DFT results

CH3C(O)2CHC(CH2)O* + O* → CH3C(O)2CHC(CH)O* + OH* on Rh(100) by optB88-vdW//rev-vdW-DF2 (remark: the same calculation in rev-vdW-DF2 missed its lab check) => barrier height from the separately adsorbed reactants 1.41 eV